## La7AsS5 in Cmcm
r²SCAN+rVV10 results
worst-axis resistivity scaling figure of merit ρ0 × λ: 48.1 ×10⁻¹⁶ Ω m²

## Te2VZr6 in P-62m
DFT-r2SCAN results
4d-projected local density of states at the Fermi level per eV per zirconium atom: 0.52
3d-projected local density of states at the Fermi level per eV per vanadium atom: 0.46
5s-projected local density of states at the Fermi level per eV per tellurium atom: 0.006
5p-projected local density of states at the Fermi level per eV per tellurium atom: 0.036

## RbK3Na2I6 in C2/m
r²SCAN+rVV10 results
calculated lowest direct bandgap: 4.38 eV
calculated energy gap including spin-orbit interaction: 4.06 eV

## CmTe2O5Br in I4/mmm
r²SCAN+rVV10 results
electron density-of-states effective mass: 1.6 m₀
effective density of states in the conduction band at room temperature: 5.3e+19 cm⁻³
energy difference from the first conduction band to the next with the same spin: 0.26 eV
hole effective mass: 1.6 m₀
density of states effective mass of holes: 7.7 m₀
Nv at room temperature: 5.4e+20 cm⁻³